Simulation summary

When monoclinic Rb2H2SSe in Pm is calculated with WC, the direction-averaged hole mass m_h (harmonic mean) is 0.947 m0.
When monoclinic PbMgSSe in C2/m is calculated with DFT (LDA), the direction-averaged hole mass m_h (harmonic mean) is 0.570 m0.
When GaAl2BSb4 in Pm is calculated with TASK, the direction-averaged hole mass m_h (harmonic mean) is 0.148 m0.
When rhombohedral ordered AlP0.25As0.5Sb0.25 in R3m is calculated with DFT (LDA), the direction-averaged hole mass m_h (harmonic mean) is 0.265 m0.
We ran DFT-r2SCAN on cubic Rb2LiLuF6 in Fm-3m (remark: doubtful) and found that its direction-averaged hole mass m_h (harmonic mean) is 7.710 m0.
When Cs2ZnCl2Br2 in I4/mmm is calculated with r²SCAN+D3(BJ), the direction-averaged hole mass m_h (harmonic mean) is 2.040 m0.
When monoclinic Cs2H2SSe in Pm is calculated with rSCAN, the direction-averaged hole mass m_h (harmonic mean) is 1.093 m0.
We ran DFT-r2SCAN on tetragonal ordered Mg0.5Zn0.5SiP2 in I-4 and found that its direction-averaged hole mass m_h (harmonic mean) is 0.331 m0.
When monoclinic ordered Cd0.25Hg0.75Te0.5Se0.5 in C2 is calculated with HISS, the direction-averaged hole mass m_h (harmonic mean) is 0.115 m0 and the ΔH_mix relative to CdHg3Se4 (I-42m) and CdHg3Te4 (I-42m) is 7.912 meV per atom.
When tetragonal YAlIn2N4 in P-42m is calculated with TM, the direction-averaged hole mass m_h (harmonic mean) is 1.109 m0.
We ran DFT (LDA) on rhombohedral CaZrO3 (calcium zirconium trioxide) in R3c (remark: doubtful) and found that its direction-averaged hole mass m_h (harmonic mean) is 1.938 m0.
We ran revTPSS on LiY2AuO2Te2 in P-4m2 and found that its direction-averaged hole mass m_h (harmonic mean) is 0.424 m0.
When monoclinic Hf2ZrS5Se in Cm is calculated with r²SCAN+D3(BJ), the direction-averaged hole mass m_h (harmonic mean) is 0.768 m0.
When Sr3La4O9 in R32 is calculated with DFT (LDA), the direction-averaged hole mass m_h (harmonic mean) is 2.347 m0.
We ran HLE17 on tetragonal Si3GeSn2 in I-4m2 and found that its direction-averaged hole mass m_h (harmonic mean) is 0.086 m0.
We ran DFT-r2SCAN on BiSbOSe2 in Cmc21 and found that its direction-averaged hole mass m_h (harmonic mean) is 0.505 m0 and its largest normal-mode wavenumber at the simulation cell's Brillouin-zone center is 411.9 1/cm.